Calculations on neutral Vac_Ir (site 3 of 3) in Y₂Ir₄GaGe₃ (P4̄m2) (30-atom cell, from the pure elements) with r²SCAN+rVV10+SOC (remark: doubtful: it includes the strain energy of another functional's geometry) yield an energy of formation of 1.3 eV.

Calculations on a two-dimensional structure of Pb₂GeBr₆ (P3̄1m) (1 layer) with HSE yield a CBM depth below vacuum of 3.9 eV.

With HSE, we obtain for a (101̄0)-cut slab of TiCu₂ (about 7 Å thick, with Ir for the outermost Cu) a WF of 5.1 eV.

Calculations on a neutral Ti-on-Ge antisite in Ti2VGe2 (P4/mbm) (30-atom cell, from the pure elements) with GGA-PBEsol yield an energy of formation of 2.9 eV.